Simulation summary

Within Meep, on r2SCAN, Cr1 Ni12 Si3 (P4/mmm, no. 123) is found to have a wire-grid PER at 365 nm of 23.2 dB and a wire-grid transmittance T at λ = 365 nm of 66 %.
Within r²SCAN, Er5 P4 S1 (I4/m, no. 87) is found to have a ρph(300 K) along the best-conducting direction (r2SCAN) of 14.66 μΩ-cm.